Simulation summary

HfZrO4 in I41/a, (110) surface, 5.4 Å film by PBE => conduction band minimum below the vacuum level 2.6 eV
NbTiO4 in I-4m2, (100) surface, 7.9 Å film by revPBE => work function 3.5 eV